Simulation summary

When the 197Au Mössbauer spectrum of Mg4PdAg2Au (R-3m) is calculated with r2SCAN, the Mössbauer quadrupole splitting of gold is 0.29 mm/s, the Vzz(Au) is 2.73 ×10²¹ V/m² and the gold electric field gradient (EFG) asymmetry parameter is 0.00.